Calculated properties

| compound | symmetry | system | theory | remark | result |
|---|---|---|---|---|---|
| RaGa2Br6 | R3, rhombohedral | ultrathin sheet, N = 2 layers | mTASK | doubtful | IP 7.18 eV |
| Ag6Cu5Al | Amm2, orthorhombic | neutral B interstitial (B(i)), 36-atom simulation cell | r2SCAN | - | average DOS within approximately ±0.4 eV of the Fermi level 0.290 states/eV per atom |
| ZrPtIn | F-43m | neutral In vacancy, 24-atom cell | r²SCAN+SOC | - | average DOS within approximately ±0.4 eV of the Fermi level 1.042 states/eV per atom |
| In8PAs3Sb4 | Pm, monoclinic | neutral As on the In site (As(In)) (site 8 of 8), 32 atoms per supercell, pure elements as reference | MS0 | doubtful: it includes the strain energy of another functional's geometry | E_f 1.55 eV |
| NbV2C | Cmcm, orthorhombic | (0 1 0)-oriented surface, thickness t = 8.8 Å | r2SCAN | - | electron work function 3.94 eV |
| Hf2MnFeIr2Al2 | P-4m2, tetragonal | substitutional vanadium on the Mn site, on 1 of 4 sublattice sites | PBEsol | doubtful | average DOS within approximately ±0.4 eV of the Fermi level 0.605 states/eV per atom; near-EF spin polarization -1.32 %; total spin moment per cell 2.534 μB; maximum local spin moment 2.236 μB |
| Co6HfZr2Si6 | I4/mmm, tetragonal | - | LDA+SOC | - | average DOS within approximately ±0.4 eV of the Fermi level 0.594 states/eV per atom |
| La3MoO6 | R-3 | neutral Mo vacancy (site 1 of 2), 40-atom cell, from the pure elements | HSE06 | not the ground state; doubtful: two programs disagree under PBEsol | E_f 1.26 eV |